crystal; symmetry; method; result
ordered Sc0.5Al0.25In0.25N; Cmmm; PBEsol; "ρ 5.501 g/cc; mean NN distance 2.165 Å"
CaSnTi2O6; P4/mmm; PBE; "ρ 4.851 g/cc; mean NN distance 2.108 Å; a 3.912 Å; lattice constant c 7.840 Å; mean distance d_avg of the 12 nearest atoms from the Sn site 2.804 Å"